Calculated properties

compound	space group	method	cell volume per atom [Å3/atom]
tetragonal intermetallic Nd₅CoBi₉	P4/n	PBE	31.2